Calculated properties

- O8 Rb1 Se2 Y1 in P-3m1, no. 164: r2SCAN meta-GGA zz component of the Rb electric-field-gradient tensor in its principal axis system -0.35 ×10²¹ V/m², EFG asymmetry parameter η at the Rb site 0.00, absolute value of the nuclear quadrupole coupling constant of rubidium 1.12 MHz, Rb NQR frequency ν_NQR (highest line) 0.562 MHz, zz component of the Y electric-field-gradient tensor in its principal axis system -1.49 ×10²¹ V/m², EFG asymmetry parameter η at the Y site 0.00
- Cl6 In4 V1 in P4/mnc, no. 128: r2SCAN+U+rVV10 zz component of the In electric-field-gradient tensor in its principal axis system -3.46 ×10²¹ V/m², EFG asymmetry parameter η at the In site 0.97, absolute value of the nuclear quadrupole coupling constant of indium 64.6 MHz, In NQR frequency ν_NQR (highest line) 9.89 MHz, zz component of the V electric-field-gradient tensor in its principal axis system -0.96 ×10²¹ V/m², EFG asymmetry parameter η at the V site 0.00
- Mo1 Ni3 Te4 in P-43m, no. 215: r2SCAN meta-GGA zz component of the Ni electric-field-gradient tensor in its principal axis system -0.13 ×10²¹ V/m², EFG asymmetry parameter η at the Ni site 0.00, absolute value of the nuclear quadrupole coupling constant of nickel 0.517 MHz, Ni NQR frequency ν_NQR (highest line) 0.258 MHz, zz component of the Mo electric-field-gradient tensor in its principal axis system 0.00 ×10²¹ V/m², zz component of the Te electric-field-gradient tensor in its principal axis system -11.9 ×10²¹ V/m²
- Am2 K1 Nb1 O6 in C2/m, no. 12: r2SCAN meta-GGA zz component of the K electric-field-gradient tensor in its principal axis system 2.30 ×10²¹ V/m², EFG asymmetry parameter η at the K site 0.52, absolute value of the nuclear quadrupole coupling constant of potassium 3.35 MHz, K NQR frequency ν_NQR (highest line) 1.75 MHz, zz component of the Nb electric-field-gradient tensor in its principal axis system 8.61 ×10²¹ V/m², EFG asymmetry parameter η at the Nb site 0.01
- Bi2 F4 S1 in P4_2/mnm, no. 136: r2SCAN meta-GGA zz component of the Bi electric-field-gradient tensor in its principal axis system -31.4 ×10²¹ V/m², EFG asymmetry parameter η at the Bi site 0.75, absolute value of the nuclear quadrupole coupling constant of bismuth 321 MHz, Bi NQR frequency ν_NQR (highest line) 51.0 MHz, zz component of the S electric-field-gradient tensor in its principal axis system -1.54 ×10²¹ V/m², EFG asymmetry parameter η at the S site 0.10
- Cs1 Li2 S4 Sb1 in I-42m, no. 121: r2SCAN+rVV10 zz component of the S electric-field-gradient tensor in its principal axis system 19.3 ×10²¹ V/m², EFG asymmetry parameter η at the S site 0.29, absolute value of the nuclear quadrupole coupling constant of sulfur 32.4 MHz, S NQR frequency ν_NQR (highest line) 16.4 MHz
- Cu1 Ni1 Rh1 in P2_1/m, no. 11: r2SCAN meta-GGA zz component of the Cu electric-field-gradient tensor in its principal axis system -0.95 ×10²¹ V/m², EFG asymmetry parameter η at the Cu site 0.00, absolute value of the nuclear quadrupole coupling constant of copper 5.03 MHz, Cu NQR frequency ν_NQR (highest line) 2.51 MHz
- Ca2Ni3CuSn4 in P-4m2: r2SCAN meta-GGA zz component of the Ca electric-field-gradient tensor in its principal axis system 0.76 ×10²¹ V/m², EFG asymmetry parameter η at the Ca site 0.38, absolute value of the nuclear quadrupole coupling constant of calcium 0.754 MHz, Ca NQR frequency ν_NQR (highest line) 0.159 MHz, zz component of the Cu electric-field-gradient tensor in its principal axis system 1.14 ×10²¹ V/m², EFG asymmetry parameter η at the Cu site 0.00
- Ge1 In1 Sr2 Te5 in Cmc2_1, no. 36: r2SCAN+rVV10 zz component of the In electric-field-gradient tensor in its principal axis system 6.61 ×10²¹ V/m², EFG asymmetry parameter η at the In site 0.33, absolute value of the nuclear quadrupole coupling constant of indium 123 MHz, In NQR frequency ν_NQR (highest line) 20.4 MHz, zz component of the Ge electric-field-gradient tensor in its principal axis system -6.29 ×10²¹ V/m², EFG asymmetry parameter η at the Ge site 0.09
- MnRu2Zn in P4/mmm: r2SCAN meta-GGA zz component of the Mn electric-field-gradient tensor in its principal axis system 0.92 ×10²¹ V/m², EFG asymmetry parameter η at the Mn site 0.00, absolute value of the nuclear quadrupole coupling constant of manganese 7.31 MHz, Mn NQR frequency ν_NQR (highest line) 2.19 MHz, zz component of the Ru electric-field-gradient tensor in its principal axis system -1.45 ×10²¹ V/m², EFG asymmetry parameter η at the Ru site 0.00
- Ag1 Cs1 Lu1 Te3 in Cmcm, no. 63: r2SCAN+rVV10 zz component of the Lu electric-field-gradient tensor in its principal axis system 9.13 ×10²¹ V/m², EFG asymmetry parameter η at the Lu site 0.93, absolute value of the nuclear quadrupole coupling constant of lutetium 770 MHz, Lu NQR frequency ν_NQR (highest line) 150 MHz
- Ce1 Cl6 Fr2 in P-3m1, no. 164: r2SCAN+U zz component of the Fr electric-field-gradient tensor in its principal axis system -0.60 ×10²¹ V/m², EFG asymmetry parameter η at the Fr site 0.00, zz component of the Ce electric-field-gradient tensor in its principal axis system 3.46 ×10²¹ V/m², EFG asymmetry parameter η at the Ce site 0.00, zz component of the Cl electric-field-gradient tensor in its principal axis system 3.95 ×10²¹ V/m², EFG asymmetry parameter η at the Cl site 0.31
- Ag6 Ca12 In1 in Im-3, no. 204: r2SCAN meta-GGA zz component of the Ca electric-field-gradient tensor in its principal axis system 1.24 ×10²¹ V/m², EFG asymmetry parameter η at the Ca site 0.63, absolute value of the nuclear quadrupole coupling constant of calcium 1.23 MHz, Ca NQR frequency ν_NQR (highest line) 0.251 MHz, zz component of the Ag electric-field-gradient tensor in its principal axis system 7.31 ×10²¹ V/m², EFG asymmetry parameter η at the Ag site 0.36
- Mg1 S4 Sc1 V1 in Imma, no. 74: r2SCAN meta-GGA zz component of the Mg electric-field-gradient tensor in its principal axis system -0.38 ×10²¹ V/m², EFG asymmetry parameter η at the Mg site 0.25, absolute value of the nuclear quadrupole coupling constant of magnesium 1.85 MHz, Mg NQR frequency ν_NQR (highest line) 0.549 MHz, zz component of the Sc electric-field-gradient tensor in its principal axis system 0.45 ×10²¹ V/m², EFG asymmetry parameter η at the Sc site 0.45
- Ti2VNiIr2Al2 in P-4m2: r2SCAN meta-GGA zz component of the Al electric-field-gradient tensor in its principal axis system -0.62 ×10²¹ V/m², EFG asymmetry parameter η at the Al site 0.96, absolute value of the nuclear quadrupole coupling constant of aluminum 2.20 MHz, Al NQR frequency ν_NQR (highest line) 0.587 MHz
- Cl6 Ga1 Li1 Zr1 in P-31c, no. 163: r2SCAN+rVV10 zz component of the Cl electric-field-gradient tensor in its principal axis system 5.83 ×10²¹ V/m², EFG asymmetry parameter η at the Cl site 0.51, absolute value of the nuclear quadrupole coupling constant of chlorine 11.5 MHz, Cl NQR frequency ν_NQR (highest line) 6.00 MHz
- Ga2 Sn4 Sr3 in C2/m, no. 12: r2SCAN meta-GGA zz component of the Ga electric-field-gradient tensor in its principal axis system 4.52 ×10²¹ V/m², EFG asymmetry parameter η at the Ga site 0.82, absolute value of the nuclear quadrupole coupling constant of gallium 18.7 MHz, Ga NQR frequency ν_NQR (highest line) 10.3 MHz
- B2 Cu1 Rh5 Zn2 in P4/mbm, no. 127: r2SCAN meta-GGA zz component of the Cu electric-field-gradient tensor in its principal axis system -0.64 ×10²¹ V/m², EFG asymmetry parameter η at the Cu site 0.00, absolute value of the nuclear quadrupole coupling constant of copper 3.38 MHz, Cu NQR frequency ν_NQR (highest line) 1.69 MHz, zz component of the Zn electric-field-gradient tensor in its principal axis system -1.33 ×10²¹ V/m², EFG asymmetry parameter η at the Zn site 0.63
- C1 Sb1 Sc3 in Cmmm, no. 65: r2SCAN meta-GGA zz component of the C electric-field-gradient tensor in its principal axis system -0.43 ×10²¹ V/m², EFG asymmetry parameter η at the C site 0.23, zz component of the Sb electric-field-gradient tensor in its principal axis system 2.16 ×10²¹ V/m², EFG asymmetry parameter η at the Sb site 0.59, absolute value of the nuclear quadrupole coupling constant of antimony 28.4 MHz, Sb NQR frequency ν_NQR (highest line) 8.03 MHz
- Ba1 O8 Ta5 in P4/m, no. 83: r2SCAN meta-GGA zz component of the Ba electric-field-gradient tensor in its principal axis system 6.22 ×10²¹ V/m², EFG asymmetry parameter η at the Ba site 0.00, absolute value of the nuclear quadrupole coupling constant of barium 35.5 MHz, Ba NQR frequency ν_NQR (highest line) 17.8 MHz
- Hg1 Li1 Na1 Te2 in C2/m, no. 12: r2SCAN+rVV10 zz component of the Na electric-field-gradient tensor in its principal axis system 0.36 ×10²¹ V/m², EFG asymmetry parameter η at the Na site 0.01, absolute value of the nuclear quadrupole coupling constant of sodium 0.900 MHz, Na NQR frequency ν_NQR (highest line) 0.450 MHz, zz component of the Li electric-field-gradient tensor in its principal axis system 0.048 ×10²¹ V/m², EFG asymmetry parameter η at the Li site 0.99
- Tl2HgBr4 in C2/m: r2SCAN+rVV10 zz component of the Tl electric-field-gradient tensor in its principal axis system 5.34 ×10²¹ V/m², EFG asymmetry parameter η at the Tl site 0.73
- Ga3 Sn1 Zn1 in P2_1/m, no. 11: r2SCAN meta-GGA zz component of the Zn electric-field-gradient tensor in its principal axis system 3.90 ×10²¹ V/m², EFG asymmetry parameter η at the Zn site 0.57, absolute value of the nuclear quadrupole coupling constant of zinc 11.5 MHz, Zn NQR frequency ν_NQR (highest line) 3.27 MHz, zz component of the Sn electric-field-gradient tensor in its principal axis system -7.62 ×10²¹ V/m², EFG asymmetry parameter η at the Sn site 0.59
- Al1 C3 Cl5 N1 S2 in P-1, no. 2: r2SCAN+rVV10 zz component of the Al electric-field-gradient tensor in its principal axis system 0.83 ×10²¹ V/m², EFG asymmetry parameter η at the Al site 0.49, absolute value of the nuclear quadrupole coupling constant of aluminum 2.93 MHz, Al NQR frequency ν_NQR (highest line) 0.843 MHz, zz component of the N electric-field-gradient tensor in its principal axis system -8.65 ×10²¹ V/m², EFG asymmetry parameter η at the N site 0.05
- Pd4CuSb in Cmmm: r2SCAN meta-GGA zz component of the Cu electric-field-gradient tensor in its principal axis system -2.18 ×10²¹ V/m², EFG asymmetry parameter η at the Cu site 0.19, absolute value of the nuclear quadrupole coupling constant of copper 11.6 MHz, Cu NQR frequency ν_NQR (highest line) 5.83 MHz, zz component of the Sb electric-field-gradient tensor in its principal axis system -1.06 ×10²¹ V/m², EFG asymmetry parameter η at the Sb site 0.91
- Cu1 Ga1 Pt2 Y1 in I-4m2, no. 119: r2SCAN meta-GGA zz component of the Y electric-field-gradient tensor in its principal axis system 9.68 ×10²¹ V/m², EFG asymmetry parameter η at the Y site 0.00, zz component of the Cu electric-field-gradient tensor in its principal axis system -1.02 ×10²¹ V/m², EFG asymmetry parameter η at the Cu site 0.00, absolute value of the nuclear quadrupole coupling constant of copper 5.45 MHz, Cu NQR frequency ν_NQR (highest line) 2.72 MHz
- K3Po2 in C2/c: r2SCAN+rVV10 zz component of the Po electric-field-gradient tensor in its principal axis system 90.4 ×10²¹ V/m², EFG asymmetry parameter η at the Po site 0.04
- Ag1 Ba2 Bi4 Pt3 in P-4m2, no. 115: r2SCAN+rVV10 zz component of the Ba electric-field-gradient tensor in its principal axis system -2.05 ×10²¹ V/m², EFG asymmetry parameter η at the Ba site 0.49, absolute value of the nuclear quadrupole coupling constant of barium 11.7 MHz, Ba NQR frequency ν_NQR (highest line) 6.09 MHz, zz component of the Ag electric-field-gradient tensor in its principal axis system -1.01 ×10²¹ V/m², EFG asymmetry parameter η at the Ag site 0.00
- Ga2 Ti1 V5 in P-4m2, no. 115: r2SCAN meta-GGA zz component of the Ti electric-field-gradient tensor in its principal axis system -1.45 ×10²¹ V/m², EFG asymmetry parameter η at the Ti site 0.42, absolute value of the nuclear quadrupole coupling constant of titanium 8.63 MHz, Ti NQR frequency ν_NQR (highest line) 1.82 MHz, zz component of the Ga electric-field-gradient tensor in its principal axis system 0.95 ×10²¹ V/m², EFG asymmetry parameter η at the Ga site 0.91
- Be1 H1 P1 in C2/m, no. 12: r2SCAN+rVV10 zz component of the H electric-field-gradient tensor in its principal axis system 1.76 ×10²¹ V/m², EFG asymmetry parameter η at the H site 0.02, absolute value of the nuclear quadrupole coupling constant of hydrogen 0.122 MHz, H NQR frequency ν_NQR (highest line) 0.092 MHz
- K1 Pr1 S2 in R-3m, no. 166: r2SCAN+rVV10 zz component of the K electric-field-gradient tensor in its principal axis system -1.19 ×10²¹ V/m², EFG asymmetry parameter η at the K site 0.00, absolute value of the nuclear quadrupole coupling constant of potassium 1.74 MHz, K NQR frequency ν_NQR (highest line) 0.871 MHz, zz component of the S electric-field-gradient tensor in its principal axis system 0.103 ×10²¹ V/m², EFG asymmetry parameter η at the S site 0.00
- Al1 Au2 Zr3 in P4/mmm, no. 123: r2SCAN meta-GGA zz component of the Al electric-field-gradient tensor in its principal axis system -2.74 ×10²¹ V/m², EFG asymmetry parameter η at the Al site 0.00, absolute value of the nuclear quadrupole coupling constant of aluminum 9.70 MHz, Al NQR frequency ν_NQR (highest line) 2.91 MHz